Computed values

At the r²SCAN level, Pb10TeSSe8 in P-1 shows an energy of mixing ΔE_mix (reference states: Pb5SSe4 and Pb5TeSe4, both in space group C2/m) of 3.683 meV per atom.

According to PBEsol+DMFT, In substituting for Pt (site 3 of 3) in VPt3Se5Te3 in P3m1 (1 in 9) has a largest local d moment surviving at long times in the paramagnet of 1.948 μB and a maximum instantaneous local moment of a d shell of 2.467 μB.

At the HSE06 level, Cd incorporated on the Al sublattice in RbAlC2O6 in R-3 (1-in-4 replacement) shows a computed largest eigenvalue gap in the neighborhood of the Fermi level of 5.887 eV, a computed E_gap (HOMO-LUMO) of 0.189 eV, a total spin magnetic moment of the cell of 1 μB and a largest on-site spin moment of 0.088 μB.

According to WC, a neutral Au vacancy (next to 3 Bi and 5 Sb) in In3Au4Sb3Bi2 in Cm (36-atom supercell, elemental reference states) (remark: doubtful: it includes the strain energy of another functional's geometry) has a formation energy of 0.19 eV.

According to HSE06, Au incorporated on the Al sublattice in rhombohedral perovskite BiAlO3 (1-in-8 replacement) (remark: doubtful) has a computed largest eigenvalue gap in the neighborhood of the Fermi level of 2.317 eV.

At the r²SCAN level, the (110) surface of Al in I4/mmm (10.0 Å film) (remark: doubtful: it includes the strain energy of another functional's geometry) shows a surface energy per unit area of 1.10 J m⁻². When Al (fcc, Fm-3m) is measured, the mean surface energy is 1.1 J/m².

According to BEEF-vdW, NbW2Mo4 in Fmmm has a density of electronic states g(E) within roughly 0.2 eV on either side of the Fermi level of 0.487 states/eV per atom.

At the r²SCAN level, La4Hf2TiO12 in R-3 shows a reciprocal of the direction-averaged inverse hole effective mass of 1.197 m0 and an energy of mixing ΔE_mix (reference states: La4Ti3O12 and La4Hf3O12, both in space group R-3) of 11.83 meV per atom.

According to rev-vdW-DF2, a neutral Sb vacancy (site 1 of 3) in In5SnSb3Te in P1 (30-atom cell, from the pure elements) (remark: doubtful: it includes the strain energy of another functional's geometry) has a formation energy of 1.40 eV.

At the HSE06 level, As incorporated on the S sublattice in a sheet of ZrS2 (1-in-24 replacement) (remark: doubtful: the cell isn't fully relaxed) shows a WF of 6.33 eV.

At the GW (G0W0@r2SCAN) level, Ba4Ta2O9 in P63/m shows a computed largest eigenvalue gap in the neighborhood of the Fermi level of 5.654 eV and a computed E_gap (HOMO-LUMO) of 5.654 eV.

According to HSE06, Sr4ZnIn in P4/mmm (remark: doubtful: it includes the strain energy of another functional's geometry) has an enthalpy of formation of -0.21 eV/atom.

At the PBEsol level, MnCoSb in Fm-3m shows a density of electronic states g(E) within roughly 0.4 eV on either side of the Fermi level of 0.455 states/eV per atom, an electron spin polarization in an energy window around EF of 15.97 % and a largest on-site spin moment of 3.521 μB.

At the HLE16 level, the (0 1 0) facet of Ca2NiWO6 in P21/c (11.0 Å slab) shows an electron affinity χ of 6.29 eV.

According to HSE06, a neutral Mg vacancy in Mg2LaPt2 in P4/mmm (supercell of 30 atoms) has a density of electronic states g(E) within roughly 0.4 eV on either side of the Fermi level of 0.416 states/eV per atom.

At the HSE06 level, a neutral Mo vacancy in V2MoSi in P42/mmc (supercell of 32 atoms) (remark: doubtful: the average over energy may be far from the value at the Fermi level itself, and can even change the other way) shows a density of electronic states g(E) within roughly 0.4 eV on either side of the Fermi level of 0.451 states/eV per atom.

At the B1WC level, a neutral O vacancy (next to 1 Al and 1 Si) in Ca3Al3Si2TaO14 in P321 (supercell of 46 atoms) shows a computed largest eigenvalue gap in the neighborhood of the Fermi level of 4.741 eV and a computed E_gap (HOMO-LUMO) of 4.741 eV.

At the LDA level, a thin (100)-oriented layer of ScZr2Co (≈9-Å-thick layer, indices in the ordered crystal's lattice basis) shows a density of electronic states g(E) within roughly 0.2 eV on either side of the Fermi level of 1.409 states/eV per atom.

According to SevenNet-0 (machine-learned potential), the (1 1 0) facet of Li8Pb3 in C2/m (12.1 Å slab) has a surface energy per unit area of 0.56 J m⁻².

According to DD-PBE0, Sr3Al3SiGeNbO14 in P3 has a computed band gap of 6.81 eV.

According to HSE06+D3(BJ), Pt3S3Te2Se in Cm has an enthalpy of formation of -0.46 eV/atom.

At the MACE-MPA-0 (machine-learned potential) level, Au4Ag3Sn2 in C2/m shows a lowest optical phonon frequency at Γ (imaginary shown as negative) of 33.83 cm⁻¹.

According to PBEsol, a neutral Pd vacancy in Sc5Pd4Ge6 in C2/m (30-atom supercell, elemental reference states) has a formation energy of 2.14 eV.

According to PBEsol, La2HfO5 in C2/c has a computed largest eigenvalue gap in the neighborhood of the Fermi level of 3.232 eV and a computed E_gap (HOMO-LUMO) of 3.232 eV.

According to SG4, the (11-20) facet of PtCu4Ga in P-3m1 (6.2 Å slab) has a WF of 4.77 eV.

According to PET-OMAD-S (machine-learned potential), Lu3Sc3Ru4Al2 in I4/mmm has a Voigt–Reuss–Hill shear modulus of 56.69 GPa, a VRH-averaged elastic modulus E of 144.7 GPa, a highest phonon frequency at q = 0 for the cell used in the calculation of 273.2 cm⁻¹, an energy of mixing ΔE_mix (reference states: Sc3Ru2Al and Lu3Ru2Al, both in space group P4/mmm) of 20.49 meV per atom, a ν (Hill average) of 0.276 and a longitudinal wave speed cL in a polycrystal of 4.611 km/s.

According to HSE06, a neutral N vacancy (site 8 of 8) in In2GaAl5N8 in Cm (supercell of 32 atoms) has a computed E_gap (HOMO-LUMO) of 0.000 eV.

According to PET-OMat-S+D3(BJ) (machine-learned potential), Hg incorporated on the Tl sublattice in a sheet of CaTlI3 (1-in-6 replacement) has a substitutional energy of 1.47 eV.

At the r2SCAN+D3(BJ) level, the (0 0 1) facet of Sr2P in Fd-3m (12.5 Å slab) shows a surface energy per unit area of 0.51 J m⁻².

According to SevenNet-0 (machine-learned potential), Ga5PAs3Sb in Imm2 has a V/N of 24.2 Å^3/atom.

According to PBEsol, the (100) surface of Zr2TiO6 in P42/mnm (4.8 Å film) has a surface energy per unit area of 0.98 J m⁻².

According to optB88-vdW, ordered Ta0.5Nb0.5C in I41/amd has a density of electronic states g(E) within roughly 0.2 eV on either side of the Fermi level of 0.348 states/eV per atom.